Calculated properties

Within ωB97M-V/SMD//B3LYP-D4 with 12 explicit outer waters, [Fe(H<sub>2</sub>O)<sub>6</sub>]³⁺(aq) + C<sub>3</sub>H<sub>6</sub>NO<sub>2</sub>⁻(aq) ⇌ [Fe(C<sub>3</sub>H<sub>7</sub>NO<sub>2</sub>)(OH)(H<sub>2</sub>O)<sub>4</sub>]²⁺(aq) + H<sub>2</sub>O (ligand, in any protonation state: β-alaninate) (remark: this method missed its lab check; the method's mean absolute error on like measurements is 1.8 log units) is found to have a lg K for complex formation at 25 °C of 11.0 and a standard Gibbs free energy of reaction at 25 °C of -62.7 kJ/mol.

Within r2SCAN-D4/SMD//B3LYP-D4 with no outer waters, the ligand exchange reaction [Ni(C<sub>2</sub>H<sub>3</sub>N<sub>3</sub>)(H<sub>2</sub>O)<sub>5</sub>]²⁺ + C<sub>2</sub>H<sub>3</sub>N<sub>3</sub> → [Ni(C<sub>2</sub>H<sub>3</sub>N<sub>3</sub>)<sub>2</sub>(H<sub>2</sub>O)<sub>4</sub>]²⁺ + H<sub>2</sub>O in water (ligand, in any protonation state: 1,2,4-triazole) (remark: the same calculation in ωB97M-V/SMD missed its lab check; the method's mean absolute error on like measurements is 8.8 log units) is found to have a lg K for complex formation at 25 °C of 2.0.